First-principles data

Formula, Space group, Method, Density of states within about 0.2 eV of the Fermi level [states/eV per atom], Spin polarisation near the Fermi level [%], Largest spin moment on one atom [μB]
FeSb2, I4/mcm, BLYP, 0.870, -49.99, 2.485